Crystal; Symmetry; System; Theory; Remark; Result; experiment
Ba6ZrSe5S3; Fmm2; -; r2SCAN; -; volume 35.7 Å3/atom; -
BaAs3; C2/m; -; r2SCAN+rVV10+SOC; -; electronic density of states near the Fermi level (within about 0.2 eV) 0.059 states/eV per atom; -
orthorhombic perovskite lanthanum yttriate; -; -; GW (G0W0 from HSE06); -; calculated band-gap energy 6.97 eV; -
LaPt2Au; P4/mmm; -; r2SCAN; -; volume 19.5 Å3/atom; -
NbB4; P63/mmc; -; PET-OMAD-S (machine-learned potential); -; volume 8.6 Å3/atom; -
AgAuIn4; P4/mmm; -; r2SCAN; -; "electronic density of states near the Fermi level (within about 0.2 eV) 0.358 states/eV per atom; orientationally averaged unscreened plasma frequency 7.547 eV; unscreened plasma energy in the basal plane 7.586 eV; ωp ∥ c 7.469 eV; mean ρ0 × λ over crystal directions 11.16 10⁻¹⁶ Ω m²; ρλ figure of merit for basal-plane transport 11.06 10⁻¹⁶ Ω m²"; -
LaRhP; I41md; under uniaxial strain of -2.4% in the [110] direction, other dimensions fixed; MACE-MPA-0 (machine-learned potential); -; lowest optical phonon frequency at Γ (imaginary shown as negative) 71.43 1/cm; -
K2ScCl5; P4/mmm; -; PBEsol; -; "C11 26.28 GPa; C12 2.27 GPa; C13 4.18 GPa; C33 63.01 GPa; C44 -2.86 GPa"; -
Zn2HfSnO6; R3; -; HSE06; -; calculated direct gap Eg,dir 4.431 eV; -
YRhIn2; Cmcm; (100)-plane biaxial strain: +0.8%; r2SCAN; -; volume 21.8 Å3/atom; -
indium(III) nitride; F-43m; pressurized to 5 GPa; r2SCANh; -; calculated band-gap energy 0.59 eV; InN (zincblende, F-43m) at ambient pressure: band gap = 0.61 eV (direct)
Hf2Sn; Cmmm; -; r2SCAN; -; lowest optical phonon frequency at Γ (imaginary shown as negative) 88.67 1/cm; -
Cu2Te2S; C2/m; (001)-plane biaxial strain: +1.5%; HSE06; -; "electronic density of states near the Fermi level (within about 0.2 eV) 0.276 states/eV per atom; energy difference ΔE with respect to the unstrained lattice 1.680 meV atom⁻¹; avg. in-plane stress (+ = tension) 0.707 GPa"; -
BeMgCd2Te4; P-42m; -; PBEsol; -; calculated band-gap energy 1.50 eV; -
HgAlTeI; P3m1; -; PBEsol; doubtful: it relaxed to a cell whose proportions differ from the given one's by over 8%; formation energy per atom -0.37 eV atom⁻¹; -
YZrIr2Ga; F222; -; r2SCAN; -; "electronic density of states near the Fermi level (within about 0.4 eV) 0.644 states/eV per atom; highest Γ-point phonon frequency of the simulation cell 265.9 1/cm"; -